First-principles data

Q: What does r²SCAN+rVV10 give for the reaction SiH2(g) + H* → SiH3* (insertion in a surface bond) at a surface Si atom on Si(001)-2x1:H (surface supercell of 2.36 nm²) (remark: not checked against measurements; no saddle was found)?
A: The forward barrier from the beginning of the reaction path is 0.00 eV.

Task: estimate the r²SCAN on r²SCAN+rVV10 geometries result for the reaction Si-N + HF → Si-F + H-N of one molecule with one Si-N bond in a-Si3N4 (for the bond that gave the lowest TS in the search) (remark: barely checked against measurements; a learned potential made the glass; probably about 0.2 eV too low, to judge by coupled cluster on molecules; the molecule may have easier ways to react; the attacked bond doesn't fully break).
Answer: reaction barrier measured from the molecule's most stable state beside the bond 0.30 eV

Q: What does r²SCAN+rVV10 give for the reaction O-Zr(NMe2)3* → O-ZrH(NMe2)2* + MeN=CH2 (β-hydride elimination; following O-H* + Zr(NMe2)4 → O-Zr(NMe2)3* + HNMe2; the grafted Zr is bonded to one O and one OH of the surface) on hydroxylated (101) surface of α-cristobalite SiO2, 4.9 OH nm⁻², all single silanols (surface supercell of 1.63 nm²) (remark: not checked against measurements)?
A: The activation energy is 1.65 eV, the barrier for the back reaction of the adsorbed products is 0.29 eV and the overall energy barrier including desorption (largest rise from any state to a later one) is 2.41 eV.

Task: estimate the r²SCAN+rVV10 result for the etch step F(g) → F (on the site's own Ge), with the surface's Ge-F parted (the first reaction of F• near the Ge-Si back bond of (*Si)GeF3; once the site has reacted with 2 F2) on Si0.5Ge0.5(100)-(2×1), with one F on each dimer atom (at a site where one Ge atom starts bonded to F at 1.70, F at 1.74, F at 1.75, Si at 2.38 Å, 1.22 nm² cell) (remark: this method missed its lab check on barriers; another bond may react more easily; no saddle was found; one random arrangement of the alloy; semilocal DFT tends to lower or remove radicals' barriers).
Answer: barrier height measured from the initial state of the reaction path 0.00 eV